According to harmonic transition-state theory on r2SCAN+rVV10//rev-vdW-DF2, the dissociation step *CHCHCHCO → *CHCHCH + *CO on the (211) facet of Rh (remark: the same calculation in rev-vdW-DF2 missed its lab check on barriers; the slab's lower magnetic state isn't used) has a 200 °C forward rate constant, log10(k/s⁻¹) of 7.1, a 300 °C forward rate constant, log10(k/s⁻¹) of 8.4, a 400 °C forward rate constant, log10(k/s⁻¹) of 9.2 and a log10 of the reverse rate coefficient in s⁻¹ per surface site at 300 °C, for unit coverages of the reacting species of -0.3.
According to r2SCAN+rVV10, the reaction Mo(CO)6 → MoC6O6(NH2)* (in which the surface's Si-N bond parts, with what it took from the surface in brackets) at a full inhibitor layer of 2,2,6,6-tetramethyl-3,5-heptanedione (enol) (bound by Hthd + NH2* → C11H19O2* + NH3; 1.7 per nm²), less one molecule per cell, on amorphous Si3N4 with surface densities of 4.3 NH2 and 4.3 NH per nm² (1.16 nm² cell) (remark: one patch of a glass that a learned potential made; the reference layer relaxed to a lower form; the slab has a lower form) has a q_B(reacting Si, TS) from Bader charge analysis of 3.13 e, a q_B(reacting N, TS) from Bader charge analysis of -1.28 e, a q_B(reacting C, TS) from Bader charge analysis of 0.92 e and a q_B(reacting O, TS) from Bader charge analysis of -1.27 e.
According to r2SCAN+rVV10, acetone adsorbed on bare TiN(100) (coverage 0.86 per nm², intact) has a shortest bond from adsorbate C to surface Ti of 2.26 angstrom, a shortest bond from adsorbate O to surface Ti of 1.83 angstrom, a largest C-O bond length change, adsorbed minus free molecule of 0.235 angstrom, a largest adsorption-induced change in C-C bond length of 0.012 angstrom and a largest C-H bond length change, adsorbed minus free molecule of 0.010 angstrom.
According to DFT (r2SCAN), Ge (Fd-3m, no. 227) (under a constant hydrostatic pressure of 8 GPa, in tension along [111], other stresses relaxed, stress and strain counted from the hydrostatic state) has a stiffness of the softest long-wavelength acoustic mode at a tensile strain of 17.5% of 14.1 GPa.
According to PBEsol ΔSCF on r2SCAN+rVV10 geometries, a Cl atom (bonded to Al, and to Si of the surface) of intact adsorbed AlMe2Cl on bare CoSi2(111), ending in a Si-Co-Si trilayer (coverage 0.91 per nm²) (remark: not checked against measurements; at best metastable, as a reacted form is lower) has a core-level Cl 2p3/2 binding-energy shift (relative to Cl bonded to Al in gaseous AlMe2Cl, after adding the adsorbate-free surface's work function) of -1.26 eV.
At the HSE06 (relaxed in HSE06) + transition-state theory with r2SCAN prefactors level, low-density amorphous InGaZnO4 (mass density 5.24 g/cm³) containing an H_i defect (168-atom sample no. 8) (remark: a learned potential made the glass; the activation energy is too high, to judge by measurements) shows a defect diffusivity at 100 °C in charge state +1, as log10(D in cm²/s) of -22.6, a defect diffusivity at 200 °C in charge state +1, as log10(D in cm²/s) of -18.2, a defect diffusivity at 300 °C in charge state +1, as log10(D in cm²/s) of -15.4 and a defect diffusivity at 400 °C in charge state +1, as log10(D in cm²/s) of -13.4.
At the r2SCAN+rVV10 level, a shorted capacitor of tetragonal (P4mm) PbTiO3 (001) between RuO2-ended SrRuO3(001) electrodes (17 cation planes thick, ending in PbO, at -1% biaxial strain, cubic perovskite SrRuO3 strained to fit the film, abrupt single-domain model, at the interface that the polarization points away from) (remark: not checked against measurements) shows a distance along the interface normal from the film's last cations to the 1st electrode layer of 2.39 angstrom, a buckling of the first electrode layer of 0.13 angstrom, a net Bader charge on the half of the electrode adjacent to the interface of 0.31 e/nm², a mean Bader charge q_Bader of the film's outermost O of -1.08 e and a maximum protrusion of film oxygen beyond the film's outermost cations of 0.37 angstrom.
At the DFT (PBEsol) level, the band of the antisymmetric Si-H stretch of SiH2 bonded to Ge and Si (one mode per cell) at the reacting site after the step Si2H6(g) → Si2H5* + H* (at neighbouring atoms of two dimers in one row (bare Si and bare Ge)) on clean Si(001)-2×1 (2.4 nm² cell) (remark: the product may have lower forms) shows a wave number (harmonic) of 2147 cm-1.